According to PBEsol+SOC + Landauer transport, the Σ73 (981)[-111] symmetric tilt grain boundary in fcc Ir (remark: the same calculation in r2SCAN missed its lab check; a lower structure may exist) has an areal resistance of 0.422 fΩ m², a R̄ of 44.8 % and a G/A (Landauer) of 1.062 ×10¹⁵ S/m².
According to PBEsol + Landauer transport, the Σ9 (111)/(-1-15)[1-10] asymmetric tilt grain boundary in rock-salt TiN (remark: the same calculation in r2SCAN missed its lab check on pure metals' clean boundaries; a lower structure may exist) has an areal resistance of 1.72 fΩ m², a 1 − T̄ for electrons incident from the (111) grain (T̄ = mean transmission probability) of 69.9 %, a 1 − T̄ for electrons incident from the (1̄1̄5) grain (T̄ = mean transmission probability) of 66.3 % and a G/A (Landauer) of 0.3969 ×10¹⁵ S/m².
At the LAK + Landauer transport level, the Σ67 (337)[1-10] symmetric tilt grain boundary in fcc Rh (remark: the same calculation in r2SCAN missed its lab check; a lower structure may exist) shows an areal resistance of 0.289 fΩ m², a R̄ of 40.6 % and a G/A (Landauer) of 1.404 ×10¹⁵ S/m².
According to LAK + Landauer transport, the asymmetric 44.4° grain boundary (1 -11 5)/(-1 -1 1) (Σ21) in fluorite CoSi2 (remark: the same calculation in r2SCAN missed its lab check on pure metals' clean boundaries; a form of nearly equal energy has another resistance) has an areal resistance of 3.62 fΩ m², a 1 − T̄ for electrons incident from the (1 1̄1 5) grain (T̄ = mean transmission probability) of 74.1 %, a 1 − T̄ for electrons incident from the (1̄ 1̄ 1) grain (T̄ = mean transmission probability) of 74.9 % and a G/A (Landauer) of 0.2057 ×10¹⁵ S/m².
At the LAK + Landauer transport level, the asymmetric 22.6° grain boundary (13 -11 3)/(7 13 -9) (Σ13) in L12 Al3Sc (remark: the same calculation in r2SCAN missed its lab check on pure metals' clean boundaries; a form of nearly equal energy has another resistance) shows an areal resistance of 1.54 fΩ m², a 1 − T̄ for electrons incident from the (13 1̄1 3) grain (T̄ = mean transmission probability) of 46.9 %, a 1 − T̄ for electrons incident from the (7 13 9̄) grain (T̄ = mean transmission probability) of 45.8 % and a G/A (Landauer) of 0.3006 ×10¹⁵ S/m².
At the PBEsol + Landauer transport level, the Σ5 (001) twist grain boundary in C11b WSi2 (remark: the same calculation in r2SCAN missed its lab check on pure metals' clean boundaries; a lower structure may exist; sensitive to the cell, as the crystal has few channels) shows an areal resistance of 18.0 fΩ m², a R̄ of 72.9 % and a G/A (Landauer) of 0.04056 ×10¹⁵ S/m².
At the PBEsol + Landauer transport level, the Σ39 (752)[-111] symmetric tilt grain boundary in CsCl-type RhAl (remark: the same calculation in r2SCAN missed its lab check on pure metals' clean boundaries) shows an areal resistance of 4.62 fΩ m², a R̄ of 66.6 % and a G/A (Landauer) of 0.1441 ×10¹⁵ S/m².
According to PBEsol + Landauer transport, a junction of two bcc W(001) electrodes separated by F at 8.3 atoms per nm² (stack order bottom → top, close-packed rows ∥) (remark: the same calculation in r2SCAN missed its lab check on sharp joins of pure metals; an idealized interface) has an areal resistance of 1.51 fΩ m², a R̄ of 59.2 % and a G/A (Landauer) of 0.3913 ×10¹⁵ S/m².
At the PBEsol + Landauer transport level, the Σ3 asymmetric tilt grain boundary in face-centred cubic aluminum that joins an (445̄) plane to an (2̄2̄7) plane about the [11̄0] tilt axis (remark: the same calculation in r2SCAN missed its lab check) shows an areal resistance of 0.231 fΩ m², a 1 − T̄ for electrons incident from the (445̄) grain (T̄ = mean transmission probability) of 24.4 %, a 1 − T̄ for electrons incident from the (2̄2̄7) grain (T̄ = mean transmission probability) of 27.0 % and a G/A (Landauer) of 1.112 ×10¹⁵ S/m².
According to r²SCAN + Landauer transport, the (11-20) twin boundary in WC-type TaN (remark: this method missed its lab check on pure metals' clean boundaries; sensitive to the cell, as the crystal has few channels) has an areal resistance of 228 fΩ m², a R̄ of 88.8 % and a G/A (Landauer) of 0.003892 ×10¹⁵ S/m².
According to PBEsol + Landauer transport, the Σ83 (119)[1-10] symmetric tilt grain boundary in rock-salt HfN (remark: the same calculation in r2SCAN missed its lab check on pure metals' clean boundaries; may depend on the cell's size) has an areal resistance of 1.60 fΩ m², a R̄ of 63.4 % and a G/A (Landauer) of 0.3958 ×10¹⁵ S/m².
At the PBEsol + Landauer transport level, the symmetric tilt boundary on the (112̄1) plane of hcp titanium, rotation axis [11̄00] (remark: the same calculation in r2SCAN missed its lab check; a lower structure may exist) shows an areal resistance of 1.94 fΩ m², a R̄ of 55.3 % and a G/A (Landauer) of 0.2849 ×10¹⁵ S/m².